Formula, Symmetry, Case, Method, Result
Pt3TeS2Se3, Cm, -2% uniaxial strain along [010], r²SCAN+D3(BJ), longest S bond length in the first coordination shell 2.439 Å; average strain perpendicular to the loading direction 1.307 %
monoclinic HfS2Se2Te2Zr2, "Cm, no. 8", "biaxial ε∥ = +1.2%, (001) plane", r²SCAN+D3(BJ), longest S bond length in the first coordination shell 2.592 Å; ε⊥ (normal to the (001) plane) -0.535 %
monoclinic Ag2CdSSnTe3, "Cm, no. 8", [010] axis strained uniaxially by -2%, r2SCAN, longest S bond length in the first coordination shell 2.598 Å; average strain perpendicular to the loading direction 0.707 %
Se5S3, P1, -, HSE06+D3, longest S bond length in the first coordination shell 2.245 Å
Cu4Zr2Se3S3, Cm, -4.5% biaxial strain in the (001) plane, r2SCAN, longest S bond length in the first coordination shell 2.793 Å; ε⊥ (normal to the (001) plane) 3.832 %
triclinic BaCu2GeS3Se, "P1, no. 1", "biaxial ε∥ = -2%, (100) plane", r2SCAN, longest S bond length in the first coordination shell 2.586 Å; ε⊥ (normal to the (100) plane) 1.736 %
Sn3Pb3S2Se4, C2, -0.5% biaxial strain in the (010) plane, r2SCAN, longest S bond length in the first coordination shell 3.229 Å; ε⊥ (normal to the (010) plane) 0.478 %
insoluble anhydrite (calcium sulfate), -, [100] axis strained uniaxially by +1.6%, r2SCAN, longest S bond length in the first coordination shell 1.481 Å; average strain perpendicular to the loading direction -0.202 %
monoclinic Ac4SSe3Te2, "Cm, no. 8", [010] axis strained uniaxially by +1%, PBEsol, longest S bond length in the first coordination shell 3.004 Å; average strain perpendicular to the loading direction -0.401 %
orthorhombic germanium disulfide, "Fdd2, no. 43", -, PBEsol, longest S bond length in the first coordination shell 2.236 Å
TiS3, Cmcm, -0.75% biaxial strain in the (010) plane, r²SCAN+D3(BJ), longest S bond length in the first coordination shell 2.627 Å; ε⊥ (normal to the (010) plane) 0.300 %
triclinic Ga2SSeTe2Zn, "P1, no. 1", -, r2SCAN, longest S bond length in the first coordination shell 2.363 Å
triclinic AuLa3S6, "P-1, no. 2", -, HSE06, longest S bond length in the first coordination shell 2.893 Å
monoclinic ordered InSe0.25S0.75, "Cm, no. 8", "biaxial ε∥ = -1%, (100) plane", r²SCAN+D3(BJ), longest S bond length in the first coordination shell 2.524 Å; ε⊥ (normal to the (100) plane) 0.712 %
orthorhombic ordered PtSe0.5S0.5, "Fmmm, no. 69", [100] axis strained uniaxially by -0.75%, HSE06, longest S bond length in the first coordination shell 2.358 Å; average strain perpendicular to the loading direction 0.156 %
orthorhombic silicon disulfide, -, -, r²SCAN+D3(BJ), longest S bond length in the first coordination shell 2.128 Å